First-principles data

Task: estimate the r2SCAN result for the (100) orthorhombic LaPt surface in Cmcm, no. 63 (7.9 Å thick film).
Answer: average nearest-neighbor distance 2.895 angstrom, slab thickness between the outermost nuclei 5.992 angstrom and minimum distance between any two atoms 2.869 angstrom

Task: estimate the r2SCAN result for the (100) tetragonal Mg$_3$WRh$_4$ surface in I4/mmm, no. 139 (8.7 Å thick film).
Answer: average nearest-neighbor distance 2.571 angstrom, slab thickness between the outermost nuclei 7.186 angstrom and minimum distance between any two atoms 2.432 angstrom

Q: What does r2SCAN+D3(BJ) give for a sheet of NbMoSe4 in C2/m (2 layers)?
A: The average nearest-neighbor distance is 2.545 angstrom, the separation of the outermost nuclei along the surface normal is 9.786 angstrom and the average spacing between neighboring layers is 6.415 angstrom.

Task: estimate the HSE06 result for the (100) orthorhombic PbSbO$_2$I surface in Cmcm, no. 63 (5.7 Å thick film).
Answer: average nearest-neighbor distance 2.309 angstrom, slab thickness between the outermost nuclei 7.228 angstrom and minimum distance between any two atoms 1.952 angstrom

Task: estimate the r2SCAN result for the (110) tetragonal Nb$_4$RhPt$_3$ surface in P4/mmm, no. 123 (9.9 Å thick film).
Answer: average nearest-neighbor distance 2.747 angstrom, slab thickness between the outermost nuclei 7.928 angstrom and minimum distance between any two atoms 2.713 angstrom

Q: What does HSE06 give for the (100) surface of RaBe2P2 in I4/mmm (9.4 Å film)?
A: The average nearest-neighbor distance is 2.382 angstrom, the slab thickness between the outermost nuclei is 7.674 angstrom and the minimum distance between any two atoms is 2.109 angstrom.

Q: What does PBEsol give for the (001) triclinic SnZnO$_2$ surface in P$\bar{1}$, no. 2 (13.3 Å thick film)?
A: The average nearest-neighbor distance is 1.988 angstrom, the slab thickness between the outermost nuclei is 12.69 angstrom and the minimum distance between any two atoms is 1.910 angstrom.

Task: estimate the r2SCAN result for the (10$\bar{1}$0) trigonal Sc$_2$Zn$_2$O$_5$ surface in P$\bar{3}$m1, no. 164 (5.5 Å thick film).
Answer: average nearest-neighbor distance 1.958 angstrom, slab thickness between the outermost nuclei 6.512 angstrom and minimum distance between any two atoms 1.883 angstrom

Task: estimate the PBEsol result for a slab model of the (100) surface of Co$_3$Si (thickness ~8 Å, Ni replacing the outermost Co atoms).
Answer: average nearest-neighbor distance 2.399 angstrom, separation of the outermost nuclei along the surface normal 5.980 angstrom and shortest interatomic distance between a substituted site and the remainder of the film 2.400 angstrom

Q: What does r2SCAN give for the (110) orthorhombic LaPdIn$_4$ surface in Cmcm, no. 63 (4.4 Å thick film)?
A: The average nearest-neighbor distance is 2.748 angstrom, the slab thickness between the outermost nuclei is 3.116 angstrom and the minimum distance between any two atoms is 2.673 angstrom.

Task: estimate the r2SCAN result for the (110) tetragonal RhPdZnGa surface in P4mm, no. 99 (10.7 Å thick film).
Answer: average nearest-neighbor distance 2.547 angstrom, slab thickness between the outermost nuclei 8.946 angstrom and minimum distance between any two atoms 2.451 angstrom

Q: What does r2SCAN+D3(BJ) give for a two-dimensional structure of monoclinic CaSb$_2$F$_{12}$ in C2, no. 5 (2 layers thick)?
A: The average nearest-neighbor distance is 1.920 angstrom, the separation of the outermost nuclei along the surface normal is 16.59 angstrom and the average spacing between neighboring layers is 9.520 angstrom.

Task: estimate the HSE06 result for the (10$\bar{1}$0) trigonal Rb$_2$NaRhCl$_6$ surface in P$\bar{3}$m1, no. 164 (6.0 Å thick film).
Answer: average nearest-neighbor distance 2.590 angstrom, slab thickness between the outermost nuclei 3.840 angstrom and minimum distance between any two atoms 2.357 angstrom

Task: estimate the HSE06 result for the (110) surface of Ca2V2O7 in C2/m (5.6 Å film).
Answer: average nearest-neighbor distance 1.790 angstrom, slab thickness between the outermost nuclei 4.381 angstrom and minimum distance between any two atoms 1.659 angstrom

Task: estimate the PBEsol result for a (100) film of SrAuBi2 (about 7 Å thick (on the ordered crystal's own axes), with Eu for the outermost Sr).
Answer: average nearest-neighbor distance 3.044 angstrom, separation of the outermost nuclei along the surface normal 5.296 angstrom and shortest interatomic distance between a substituted site and the remainder of the film 3.206 angstrom

Q: What does HSE06 give for the (11$\bar{2}$0) trigonal NaGeBiTe$_3$ surface in P3m1, no. 156 (8.6 Å thick film)?
A: The average nearest-neighbor distance is 2.856 angstrom, the slab thickness between the outermost nuclei is 7.017 angstrom and the minimum distance between any two atoms is 2.713 angstrom.

Task: estimate the PBEsol result for a slab model of the (100) surface of BaMg$_2$Ge$_2$ (thickness ~9 Å, Zn replacing the outermost Mg atoms).
Answer: average nearest-neighbor distance 2.758 angstrom, separation of the outermost nuclei along the surface normal 6.822 angstrom and shortest interatomic distance between a substituted site and the remainder of the film 2.580 angstrom

Task: estimate the r2SCAN result for the (100) monoclinic Si$_2$CGe surface in C2, no. 5 (12.0 Å thick film).
Answer: average nearest-neighbor distance 1.999 angstrom, slab thickness between the outermost nuclei 11.52 angstrom and minimum distance between any two atoms 1.792 angstrom

Task: estimate the r2SCAN result for the (110) tetragonal Zr$_2$AuAg surface in P4mm, no. 99 (7.4 Å thick film).
Answer: average nearest-neighbor distance 2.825 angstrom, slab thickness between the outermost nuclei 5.089 angstrom and minimum distance between any two atoms 2.760 angstrom

Q: What does r2SCAN give for the (001) tetragonal ZrTiPd surface in P4/nmm, no. 129 (10.5 Å thick film)?
A: The average nearest-neighbor distance is 2.786 angstrom, the slab thickness between the outermost nuclei is 8.381 angstrom and the minimum distance between any two atoms is 2.729 angstrom.

Q: What does PBEsol give for a slab model of the (110) surface of CaSnO$_3$ (~12 Å thick, indexed on the ordered crystal's axes, outermost Ca replaced by Ba)?
A: The average nearest-neighbor distance is 2.098 angstrom, the separation of the outermost nuclei along the surface normal is 12.02 angstrom and the shortest interatomic distance between a substituted site and the remainder of the film is 2.412 angstrom.

Q: What does HSE06 give for the (11$\bar{2}$0) hexagonal KCuTe surface in P6$_3$/mmc, no. 194 (8.8 Å thick film)?
A: The average nearest-neighbor distance is 2.758 angstrom, the slab thickness between the outermost nuclei is 7.026 angstrom and the minimum distance between any two atoms is 2.436 angstrom.

Q: What does r2SCAN give for the (110) tetragonal WPt$_5$Zn$_4$ surface in P4/mmm, no. 123 (3.9 Å thick film)?
A: The average nearest-neighbor distance is 2.640 angstrom, the slab thickness between the outermost nuclei is 2.163 angstrom and the minimum distance between any two atoms is 2.547 angstrom.

Q: What does PBEsol give for the (110) tetragonal VAu$_3$ surface in P4/nmm, no. 129 (11.0 Å thick film)?
A: The average nearest-neighbor distance is 2.650 angstrom, the slab thickness between the outermost nuclei is 8.907 angstrom and the minimum distance between any two atoms is 2.321 angstrom.